Computed values

Q: What does HSE06 on r2SCAN geometries give for an O atom (bonded to 4 In; 2.48 Å from the defect) at an O vacancy (charge +2; the missing O was bonded to 3 In; nearest metals In at 2.1 Å, In at 2.2 Å, In at 2.5 Å, In at 3.4 Å and In at 3.8 Å) in amorphous In2O3 (remark: such values missed their lab check; a learned potential made the glass)?
A: The ¹⁷O quadrupolar coupling constant C_Q is 3.65 MHz.

Q: What does HSE give for interstitial beryllium adjacent to iron on the gallium site (Beᵢ–Fe(Ga)) in GaN (gallium nitride) (charge +2, spin 5/2, about Cs symmetry, nucleus: N with 3 Ga at 1.94 to 1.96 Å and 1 Fe at 1.96 Å, 1.96 Å from the atom with the most spin)?
A: The ¹⁴N A-tensor eigenvalue of smallest magnitude is 4.30 MHz, the ¹⁴N principal hyperfine coupling constant (middle by magnitude) is 4.31 MHz, the largest-magnitude principal value of the ¹⁴N hyperfine tensor is 7.26 MHz and the core contribution to A_iso(¹⁴N) is -1.68 MHz.

Task: estimate the r²SCAN result for an In atom (bonded to 6 O; 3.92 Å from the defect) at an O vacancy holding one H (charge -1; as H on metal; the missing O was bonded to 2 In and 1 Ga; nearest metals In at 1.6 Å, Ga at 1.8 Å, In at 2.5 Å, Ga at 3.1 Å and Ga at 3.3 Å) in amorphous In-Ga oxide (In:Ga = 1:2) (remark: not checked against measurements; a learned potential made the glass; metals trap two of the electrons, and in HSE06 such forms are almost never as stable as charge +1; without the cell's charged background, about 0.2 eV higher per unit of positive charge; with the core hole its sign may differ).
Answer: initial-state contribution to the In 1s binding energy shift from the average over In atoms in the defect-free film -0.50 eV and In 1s binding energy shift without final-state effects, relative to the same atom in the absence of the defect 0.00 eV

Task: estimate the LDA on r2SCAN+rVV10 geometries result for an unsupported 6-cation-layer Hf₀.₅Zr₀.₅O₂ (001) slab cleaved from the antipolar Pbca phase (indexed on a 10.0 × 5.2 × 5.1 Å cell, Hf and Zr in alternate planes, bare, doped with 1 Ge for Hf per 53 Å² cell, dopants in the middle layers) (remark: not checked against measurements).
Answer: reaction energy for Ge doping that consumes rutile GeO₂ and yields monoclinic HfO₂ 1.026 eV per Ge and magnitude of the change in the vacuum-level step ΔE_vac due to doping 0.11 eV

Q: What does harmonic transition-state theory on rev-vdW-DF2 give for the reaction Sc(Me-amd)Cp2* + H* → Sc(Me-amd)(Cp)* + CpH* on Sc/Si-terminated ScSi(010) (axes c < a < b) (Me-amd: N,N'-dimethylacetamidinate) (remark: this method missed its lab check on barriers; an adsorbate's ring lies on the surface, and has nearly left its metal; the path may rise further; only an estimate, as no saddle converged)?
A: The 200 °C forward rate constant per site at unit coverages, log10(k/s⁻¹) is -9.2, the 300 °C forward rate constant per site at unit coverages, log10(k/s⁻¹) is -5.3 and the 400 °C forward rate constant per site at unit coverages, log10(k/s⁻¹) is -2.5.

Task: estimate the DD-PBE0 on HSE06 geometries result for lanthanum on the aluminum site adjacent to germanium on the aluminum site (La(Al)–Ge(Al)) in sapphire (alumina) (charge +2, spin 1/2, about C1 symmetry, nucleus: O with 4 Al at 1.88 to 2.24 Å and 1 O at 2.09 Å, with the most spin).
Answer: a_iso(¹⁷O) -65.3 MHz, A_dip(¹⁷O) (A∥ = A_iso + 2A_dip) -93.2 MHz, nuclear quadrupole coupling constant of ¹⁷O -9.45 MHz and N↑ − N↓ in the atom's Voronoi cell 0.566 electrons

Task: estimate the r2SCAN+rVV10 result for the reaction Cl* + SiH3* → SiH3Cl (ligand's removal by a reducing agent's fragment; following SiH3Cl → SiH3* + Cl*; the grafted Si is bonded to three Co of the surface) on bare Co(0001) (0.84 nm² cell).
Answer: change in the reaction energy on including ZPE, with the products fully separated 0.04 eV

Q: What does r²SCAN give for an O atom (bonded to 2 In and 1 Zn; 1.85 Å from the defect) at an O vacancy holding two H (charge +2; as one H on metal and a hydroxyl; the missing O was bonded to 4 In; nearest metals In at 2.1 Å, In at 2.3 Å, In at 2.5 Å, In at 2.6 Å and Ga at 3.3 Å) in amorphous InGaZnO_x (In/Ga/Zn molar ratio 4/1/1) (remark: not checked against measurements; a learned potential made the glass; without the cell's charged background, about 0.2 eV higher per unit of positive charge; with the core hole its sign may differ)?
A: The initial-state contribution to the O 1s binding energy shift from the average over O atoms in the defect-free film is 0.52 eV and the O 1s binding energy shift without final-state effects, relative to the same atom in the absence of the defect is 0.87 eV.

Task: estimate the PBEsol on rescaled r2SCAN geometries result for C migration by the interstitial mechanism in ZrB2 (space group P6/mmm) (on the way C takes a site of B and pushes that atom out) (remark: not checked against measurements).
Answer: migration energy for three-dimensional diffusion excluding zero-point energy 2.26 eV and Em for 3D diffusion (incl. r2SCAN ZPE) 2.21 eV

Task: estimate the r2SCAN+rVV10 result for vacancy-compensated antipolar Pbca-HfO₂ (3.12 cation% La, 3.12 cation% Y, 1.56% of O sites vacant) (σ = 0, single SQS configuration, Hf₃₀LaYO₆₃) (remark: not checked against measurements).
Answer: shortest pseudocubic lattice parameter 5.009 Å, intermediate pseudo-cubic cell parameter 5.082 Å and largest pseudocubic lattice parameter 5.241 Å

Task: estimate the GGA-PBEsol result for the band of the rock of CH3 bonded to Si (the highest in wavenumber of 3 such; 3 modes per cell) at the reacting site after the step SiMe3(NMe2) → SiMe3* + NMe2* on bare (110) surface of InAs (cell area 1.6 nm²) (remark: not checked against measurements; the product may have lower forms).
Answer: out-of-plane IR intensity per cell 48 km/mol

Task: estimate the r²SCAN result for C diffusion along the Σ17 (530)[001] symmetric tilt grain boundary in bcc Mo (remark: this method missed its lab check).
Answer: ΔE_seg (reference: most stable solute site in bulk Mo, negative = segregation favored) -2.27 eV